DFT results

the gas-phase reaction MoCl2(OiPr)3 → MoCl2(OiPr)2 + OiPr was studied in PBE0-D3(BJ) (remark: not checked against measurements), where its bond dissociation enthalpy at 298 K equals 264.3 kJ mol⁻¹ and its reaction entropy at a temperature of 298 K and a pressure of 1 bar equals 200 J/(mol K). Dicarbonyl(cyclopentadienyl)(ethyl)ruthenium adsorbed on a full inhibitor layer of acetylacetone (enol) (bound by Hacac → C5H7O2* + ½ H2; 2.5 per nm²), less one molecule per cell, on bare Ru(0001) (1.57 nm² cell) was studied in transition-state theory on rev-vdW-DF2//r²SCAN+rVV10 (remark: not checked against measurements; it binds more strongly between the inhibitors; rates may be too high at low temperature; with estimated vibrations), where its activation energy of non-dissociative desorption at 250 °C (Arrhenius) equals 0.63 eV, its decadic logarithm of the molecular desorption rate constant in s⁻¹ at 150 °C equals 10.4, its decadic logarithm of the molecular desorption rate constant in s⁻¹ at 250 °C equals 11.8 and its decadic logarithm of the molecular desorption rate constant in s⁻¹ at 350 °C equals 12.8. Within scalar-relativistic PBE0, a free pair of neutral potassium and zirconium atoms (lowest state found, E(AB) − E(A) − E(B)) (remark: not checked against measurements) is found to have a V(r = 0.6 Å) of 802.1 eV, a V(r = 0.7 Å) of 499.1 eV, a V(r = 0.8 Å) of 318.3 eV, a V(r = 0.9 Å) of 203.8 eV, a V(r = 1 Å) of 133.3 eV and a V(r = 1.1 Å) of 89.48 eV. The reaction Hf* + 4 F* + 3 CH3SH(g) → Hf vacancy + HfF(SCH3)3(g) + 3 HF(g) at a top Hf atom (originally bonded to 6 F) on HfF₄(100) facet (simulation cell with a 1.52 nm² cross-section parallel to the surface) was studied in RPBE//r²SCAN+rVV10 (remark: r2SCAN+rVV10 missed its lab check on which materials etch), where its ΔE_overall per atom removed equals 3.77 eV. Within PBEsol at r²SCAN's lattice, the point defect Hᵢ in gallium(III) arsenide (GaAs) (+1 charge state, C_3v configuration) is found to have a H–As bond length at the defect (64-site supercell, single k-point) of 1.559 Å. Within PBEsol at r²SCAN's lattice, N on C's site next to S on C's site in 4H-SiC (P63mc) (4H polytype, charge +1, Cs symmetry, local vibrational mode: the 2nd highest of 2, in a phonon gap) (remark: its lab check passed, but had no case like this) is found to have a vibrational wavenumber in the harmonic approximation using a cell with 96 sites and a single k point of 633 cm⁻¹. The reaction O-Zr(NEtMe)3* + H2O → O-Zr(NEtMe)2(OH)* + HNEtMe (co-reactant's ligand exchange; following O-H* + Zr(NEtMe)4 → O-Zr(NEtMe)3* + HNEtMe; the grafted Zr is bonded to two O of the surface) on monoclinic ZrO₂(1̄11) ALD starting surface with 4.5 bridging hydroxyls (OH) per nm² (cell cross-section 1.33 nm² parallel to the surface) was studied in r²SCAN+rVV10, where its length of the newly formed Zr-O bond in the product equals 1.96 Å. Within RPA@PBEsol//r²SCAN+rVV10, SiMe3(OMe) adsorbed on bare anatase TiO2(101) (associative (non-dissociative) adsorption at 0.86 nm⁻²) (remark: not checked against measurements) is found to have an adsorption energy E_ads (negative = exothermic) of -0.93 eV. Within scalar-relativistic ωB97M-V, a free pair of neutral argon and vanadium atoms (lowest electronic state found, head-on collision, vs. center-of-mass energy) (remark: not checked against measurements) is found to have an internuclear separation at closest approach for E = 1 eV of 2.114 Å, an internuclear separation at closest approach for E = 3 eV of 1.841 Å, an internuclear separation at closest approach for E = 10 eV of 1.546 Å, an internuclear separation at closest approach for E = 30 eV of 1.257 Å, an internuclear separation at closest approach for E = 100 eV of 0.941 Å and an internuclear separation at closest approach for E = 300 eV of 0.710 Å. a free pair of neutral hydrogen and gallium atoms (lowest electronic state found, head-on collision, vs. center-of-mass energy) was studied in scalar-relativistic PBE0 (remark: not checked against measurements), where its internuclear separation at closest approach for E = 1 eV equals 1.099 Å, its internuclear separation at closest approach for E = 3 eV equals 1.020 Å, its internuclear separation at closest approach for E = 10 eV equals 0.859 Å, its internuclear separation at closest approach for E = 30 eV equals 0.657 Å, its internuclear separation at closest approach for E = 100 eV equals 0.4356 Å and its internuclear separation at closest approach for E = 300 eV equals 0.2862 Å. gaseous FeCpCl(CO)2 (name: dicarbonylchloro(cyclopentadienyl)iron) was studied in ωB97X-D3(BJ), where its length of the shortest bond between central Fe and ligand C equals 1.803 Å, its maximum Fe–C distance (central atom to ligand) equals 2.113 Å, its internuclear separation R(Fe–Cl) equals 2.265 Å, its bond angle ∠(C–Fe–C) equals 96 deg, its bond angle ∠(C–Fe–Cl) equals 87 deg and its ∠(C–Fe–Cp_cent) equals 126 deg. Within r²SCAN on r²SCAN+rVV10 geometries, the reaction Y-O + H2O → Y-OH + H-O of one molecule with one Y-O bond in Y₂Si₂O₇ glass (minimum from a search over such bonds) (remark: the same calculation in r2SCAN+rVV10 missed its lab check on reaction energies; a learned potential made the glass; the search is unsure in glasses with a metal; the attacked bond doesn't fully break) is found to have a reaction energy ΔE referenced to the isolated molecule and the bare glass, negative if favorable of -1.49 eV. A top Al atom (originally bonded to 5 F) carrying 2 Cl (the surface has 2 F fewer) on α-AlF₃(112̄0) (simulation cell with a 1.39 nm² cross-section parallel to the surface) was studied in r²SCAN+rVV10 (remark: a state may be metastable), where its Bader partial charge on the aluminum atom equals 2.58 e, its Q_Bader(ligands, total) equals -1.60 e, its Δz of the Al atom (positive outward) equals -0.05 Å, its minimum Al-surface bond length equals 1.76 Å and its residual coordination number of the Al atom to the surface equals 3. Within rev-vdW-DF2, the reaction Ti(N(CH3)2)2Cl2* + SiCl3* → Ti(N(CH3)2)2Cl* + SiCl4* on Si-terminated C54-TiSi2(111) (remark: further bonds break past the saddle) is found to have a Ti-Cl bond length in the transition state (breaking bond) of 2.98 Å, a Cl-Si bond length in the transition state (forming bond) of 2.26 Å, a magnitude of the imaginary vibrational wavenumber at the saddle point, slab kept rigid of 27 cm⁻¹, a q_ads(TS), net Bader charge of -1.09 e and a ZPVE correction to the forward barrier height of -0.07 eV. Within PBEsol ΔSCF on HSE06 geometries, an O atom (bonded to 4 Hf at 2.13 to 2.26 Å; 3.3 Å from the defect's centre; 5.1 Å into the monoclinic HfO2 from the interface) at interstitial H (charge +1; 4.8 Å into the monoclinic HfO2 from the interface) in a stack of m-HfO₂(001)/a-SiO₂ heterostructure (remark: atoms' shifts narrowly missed their lab check; one small model of the interface) is found to have an O 1s binding energy shift with respect to the average peak position within the monoclinic HfO₂ without the defect of 0.42 eV, a frozen-orbital (initial-state) contribution to the O 1s BE shift relative to the mean line of the defect-free monoclinic HfO₂ interior of 0.43 eV and an O 1s core-level shift due to final-state effects, taking as reference the mean line inside the defect-free monoclinic HfO₂ layer of -0.01 eV. The reaction Al(CH3)3(g) + NH2* → NH(Al(CH3)2)* + CH4(g) (exchange with a surface group; the two bonds swap partners) at a surface In atom on InN(0001) surface with spectator H adatoms away from the reaction site (H coverage of 3/4 monolayer, adjacent In-H group, surface supercell of 1.30 nm²) was studied in HSE06-D3(BJ)//r²SCAN+rVV10 (remark: not checked against measurements; other bonds change too; the surface rearranged as it relaxed), where its reaction energy after desorption of the gaseous product, relative to the separated reactants equals -1.38 eV, its reaction energy from separated reactants to adsorbed products, before desorption equals -1.51 eV and its energy of desorption of the gaseous product equals 0.13 eV. the gas-phase ligand-exchange reaction NbF₅ + BCl₃ → NbClF₄ + BCl₂F was studied in ωB97M-V//ωB97X-D3(BJ) (remark: not checked against measurements), where its enthalpy of activation at 298 K (singlet pathway, from separated reactants) equals -6.8 kJ mol⁻¹. the splitting of a free CF₂Cl molecule into neutral CF₂ and Cl fragments was studied in PBE0-D3(BJ)//ωB97X-D3(BJ) (remark: not checked against measurements), where its 0 K bond dissociation energy equals 2.39 eV. the aqueous cleavage of the Hf-O bond of Hf(OH)3-OHf(OH)3 (a cluster model of HfO2) by two HF (3 further explicit waters, etchant at 1 mol/L, its parts already together, a path on which the metal first binds the new group) was studied in ωB97M-V/SMD//B3LYP-D4 (remark: this method missed its lab check; includes the metal's uptake of water; the metal may hold too few waters; forms with a further bridge, which can be much lower, were left out), where its relative Gibbs energy of IM3 (bond unbroken, new non-aqua ligand on the metal center, separated reactants = 0, 25 °C) equals -163.0 kJ mol⁻¹, its ΔG(TS4) vs. separated reactants (Hf–O cleavage, 25 °C) equals -153.3 kJ mol⁻¹ and its free energy of the product complex with respect to the isolated reactants at 25 °C equals -190.5 kJ mol⁻¹. the perovskite modification of SrHfO₃ (P21/c phase, (111) film, biaxial strain of +2%) was studied in DD-PBE0 on r²SCAN+rVV10 geometries (remark: not checked against measurements), where its computed band gap Eg equals 6.18 eV. Within ωB97X-D3(BJ), gaseous BiOF⁻ (doublet, anion of: fluorooxobismuth) is found to have a Hirshfeld charge q(Bi) of 0.03 e, a Hirshfeld charge q(O) of -0.60 e, a Hirshfeld charge q(F) of -0.42 e, a Hirshfeld spin population ρ_spin(Bi) of 0.73, a Hirshfeld spin population ρ_spin(O) of 0.24 and a Hirshfeld spin population ρ_spin(F) of 0.03. Within ωB97M-V/SMD//B3LYP-D4 with no outer waters, the binding of Cl⁻ to [SbCl₄(H₂O)]⁻ in water to give [SbCl₅]²⁻ and H₂O (remark: this method missed its lab check; the method's mean absolute error on like measurements is 8.1 log units) is found to have a log10 K_assoc at T = 25 °C of 2.9 and a ΔrG° at 25 °C of -16.6 kJ mol⁻¹. Within hybrid DFT (HSE06), a vacancy of Ga next to interstitial H in wurtzite GaN (P63mc) (net spin 2 μB at charge 0 and 1 μB at charge -1) (remark: the spin is unsure) is found to have a charge-state transition level (0/-) referenced to the VBM of 1.30 eV and a charge-state transition level (0/-) under the CBM of 1.91 eV. Within r²SCAN+rVV10, a free-standing (-201) film of 6 cation layers cut from β (C2/m) Ga2O3 (indexed on a 12.2 × 3.0 × 5.8 Å cell, 2×1 cell, with 4 HF taken up on each face per 45 Å² cell) (remark: not checked against measurements) is found to have a mean QTAIM charge of the cations in cation plane 1 from the surface (top and bottom averaged) of 2.04 e, a mean QTAIM charge of the cations in cation plane 2 from the surface (top and bottom averaged) of 1.96 e and a mean QTAIM charge of the cations in cation plane 3 from the surface (top and bottom averaged) of 1.95 e.